Calculated properties

HSEsol gives cubic PbTe$_{2}$ (001) (Pa$\bar{3}$, #205) (11.4 Å film) a calculated bandgap energy of 0.85 eV.

DFT (LDA) gives tetragonal BeSiSb$_{2}$ (110) (I$\bar{4}$2d, #122) (8.2 Å film) (remark: doubtful: it includes the strain energy of another functional's geometry) a surface energy σ of 0.98 J/m^2.

MACE-MPA-0 (machine-learned potential) predicts that trigonal CsYMnBr$_{6}$ (11$\bar{2}$0) (P312, #149) (10.5 Å film) has a surface energy σ of 0.16 J/m^2.

PET-MAD-S 1.6 (machine-learned potential) predicts that monoclinic Ga$_{2}$In$_{8}$As$_{3}$PSb$_{6}$ (Pm, #6) has a volume of 30.8 Å^3/atom.